Computed values

Mg2Sn2GeO8 in C2 / MACE-MPA-0+D3(BJ) (machine-learned potential) / incompressibility: 129 GPa
AlAuLa in Imm2 / DFT (PBEsol) / incompressibility: 78 GPa
C5N3Zr8 in R-3m / hybrid DFT (HSE06) / incompressibility: 252 GPa
Y2Fe2CSi2 in C2/m / DFT (r2SCAN) / incompressibility: 132 GPa